SrPtBi in I41md; r2SCAN+rVV10; interband ε2 at 0.5 eV 26; interband ε2 at 0.75 eV 29; interband ε2 at 1 eV 13; interband ε2 at 1.25 eV 11; interband ε2 at 1.5 eV 18; interband ε2 at 2 eV 12